tetragonal ordered Na0.5Li1.5Se (P-4m2, no. 115) by LDA => elastic stiffness coefficient c33 65.31 GPa, elastic stiffness coefficient c44 16.76 GPa, VRH Poisson's ratio 0.266, longitudinal sound speed in the polycrystalline material 4.584 km/s, transverse sound velocity vt of the polycrystalline aggregate 2.590 km/s, elastic-constant Debye temperature TD 321.5 K
tetragonal Ag3BiTe4 (I-42m, no. 121) by PBEsol => elastic stiffness coefficient c33 52.67 GPa, elastic stiffness coefficient c44 12.55 GPa, VRH Poisson's ratio 0.411, longitudinal sound speed in the polycrystalline material 2.969 km/s, transverse sound velocity vt of the polycrystalline aggregate 1.157 km/s, elastic-constant Debye temperature TD 122.1 K
SrPd2GaP (I4mm) by HSE06 => elastic stiffness coefficient c33 128.5 GPa, elastic stiffness coefficient c44 43.41 GPa, VRH Poisson's ratio 0.346, longitudinal sound speed in the polycrystalline material 4.289 km/s, transverse sound velocity vt of the polycrystalline aggregate 2.079 km/s, elastic-constant Debye temperature TD 261.0 K
hexagonal KTlSi (P-6m2, no. 187) by GAM => elastic stiffness coefficient c33 29.53 GPa, elastic stiffness coefficient c44 5.90 GPa, VRH Poisson's ratio 0.240, longitudinal sound speed in the polycrystalline material 3.011 km/s, transverse sound velocity vt of the polycrystalline aggregate 1.762 km/s, elastic-constant Debye temperature TD 179.3 K
CsRb2KS2 (P-4m2) by PBEsol => elastic stiffness coefficient c33 30.96 GPa, elastic stiffness coefficient c44 5.99 GPa, maximum phonon frequency at Γ (simulation cell) 178.6 cm^-1, mixing enthalpy with respect to P-4m2 Rb3KS2 and P-4m2 Cs3KS2 2.029 meV/atom, VRH Poisson's ratio 0.314, longitudinal sound speed in the polycrystalline material 3.045 km/s
hexagonal Ti3W3Ge2Si (P-62m, no. 189) by HISS => elastic stiffness coefficient c33 324.5 GPa, elastic stiffness coefficient c44 104.9 GPa, maximum phonon frequency at Γ (simulation cell) 488.0 cm^-1, VRH Poisson's ratio 0.299, longitudinal sound speed in the polycrystalline material 5.752 km/s, transverse sound velocity vt of the polycrystalline aggregate 3.079 km/s
Ca4CdAs (P4/mmm) by PBEsol => elastic stiffness coefficient c33 65.09 GPa, elastic stiffness coefficient c44 13.64 GPa, unscreened plasma energy averaged over polarisation directions 2.692 eV, basal-plane Drude plasma energy ħω_p 3.109 eV, Drude plasma energy ħω_p along the c axis 1.548 eV, direction-averaged ρλ 30.58 10⁻¹⁶ Ω m²
hexagonal Pt2Zn4AlSi (P-6m2, no. 187) by PBEsol => elastic stiffness coefficient c33 264.9 GPa, elastic stiffness coefficient c44 34.05 GPa, VRH Poisson's ratio 0.334, longitudinal sound speed in the polycrystalline material 4.703 km/s, transverse sound velocity vt of the polycrystalline aggregate 2.348 km/s, elastic-constant Debye temperature TD 317.6 K
V2W3 (R-3m) by PBEsol => elastic stiffness coefficient c33 387.2 GPa, elastic stiffness coefficient c44 124.0 GPa, unscreened plasma energy averaged over polarisation directions 6.183 eV, basal-plane Drude plasma energy ħω_p 6.296 eV, Drude plasma energy ħω_p along the c axis 5.950 eV, resistivity–mean free path product in the basal plane 8.751 10⁻¹⁶ Ω m²
trigonal ReWSe3Te (P3m1, no. 156) by rVV10 => elastic stiffness coefficient c33 54.00 GPa, elastic stiffness coefficient c44 13.27 GPa, VRH Poisson's ratio 0.254
Mg4RhAg (P4/mmm) by N12 => elastic stiffness coefficient c33 73.63 GPa, elastic stiffness coefficient c44 63.20 GPa, VRH Poisson's ratio 0.272, longitudinal sound speed in the polycrystalline material 4.900 km/s, transverse sound velocity vt of the polycrystalline aggregate 2.741 km/s, elastic-constant Debye temperature TD 348.6 K
tetragonal ZrRu4Al3 (P4/mmm, no. 123) by HSE06 => elastic stiffness coefficient c33 383.6 GPa, elastic stiffness coefficient c44 99.51 GPa, VRH Poisson's ratio 0.285, longitudinal sound speed in the polycrystalline material 6.498 km/s, transverse sound velocity vt of the polycrystalline aggregate 3.565 km/s, elastic-constant Debye temperature TD 489.2 K